Calculated properties

A Ga atom (with a share of the trapped electrons; neighbours O at 1.89, 1.90, 1.95 and 2.19 Å; nearest metal Zn at 2.60 Å; 3.64 Å from the defect) at an O vacancy holding one H (charge -1; as H on metal; the missing O was bonded to 2 In and 2 Zn; nearest metals Zn at 1.8 Å, In at 2.1 Å, Zn at 2.1 Å, In at 2.4 Å and Ga at 3.3 Å) in InGaZnO4 quenched into the amorphous state at 270 K ps⁻¹ was studied in LAK on r²SCAN geometries (remark: such values missed their lab check; a learned potential made the glass; it may ionize in a larger cell; metals trap two of the electrons, and in HSE06 such forms are almost never as stable as charge +1), where its ⁷¹Ga NMR quadrupolar coupling parameter C_Q equals 18.1 MHz and its η_Q equals 0.64.